Within RPBE, the B interstitial at the coincidence-lattice interface between NiAl(110) and Ru(0001) (one solute atom per 0.93 nm², matched at 8:15 surface cells, rotated by 30°, Ru strained by -0.2% and -2.2%) (remark: not checked against measurements; an idealized interface, with no sites tried inside the Ru) is found to have a lowest segregation energy relative to an interstitial site in bulk NiAl (negative = favored) of -2.91 eV. interstitial hydrogen at the coincidence boundary between NiAl(110) and the Si-terminated (111) surface of 3C-SiC (most stable interstitial site, one solute atom per 1.16 nm², matched at 10:14 surface cells, rotated by 10.9°, SiC strained by 1.4% and -0.6%) was studied in r2SCAN (remark: not checked against measurements; an idealized interface, with no sites tried inside the SiC), where its segregation energy relative to an interstitial site in bulk NiAl (negative = favourable) equals -0.63 eV. interstitial F at the Σ7 (321)[-111] symmetric tilt grain boundary in CsCl-type NiAl (most stable interstitial site, one solute atom per 0.92 nm²) was studied in r2SCAN (remark: not checked against measurements), where its segregation energy relative to an interstitial site in bulk NiAl (negative = favourable) equals -1.88 eV. Within RPBE, interstitial O at the coincidence interface of NiAl(110) with O-terminated α-quartz SiO2(0001) (one solute atom per 1.74 nm², matched at 15:8 surface cells, rotated by 30°, SiO2 strained by 2.9% and 0.8%) (remark: not checked against measurements; an idealized interface, with no sites tried inside the SiO2; the partner has distorted) is found to have a lowest segregation energy relative to an interstitial site in bulk NiAl (negative = favored) of -2.94 eV. Within RPBE, interstitial F at the coincidence interface of NiAl(110) with bcc Ta(110) (one solute atom per 0.70 nm², matched at 2:3 surface cells, rotated by 0°, Ta strained by 0.1% and 0.1%) (remark: not checked against measurements; an idealized interface, with no sites tried inside the Ta) is found to have a lowest segregation energy relative to an interstitial site in bulk NiAl (negative = favored) of -2.12 eV. Within PBEsol, NiAl(110) / TaN(0001) (WC type, Ta-terminated) coincidence interface containing interstitial C (one solute atom per 1.51 nm², matched at 13:20 surface cells, rotated by 16.1°, TaN strained by 1.5% and -0.6%) (remark: not checked against measurements; an idealized interface, with no sites tried inside the TaN) is found to have a lowest segregation energy relative to an interstitial site in bulk NiAl (negative = favored) of -2.99 eV. interstitial N at the coincidence interface of NiAl(110) with two sheets of graphene (one solute atom per 1.04 nm², matched at 9:20 surface cells, rotated by 30°, graphene strained by 0.8% and -1.2%) was studied in rev-vdW-DF2 (remark: not checked against measurements; an idealized interface, with no sites tried inside the graphene), where its lowest segregation energy relative to an interstitial site in bulk NiAl (negative = favored) equals -1.54 eV.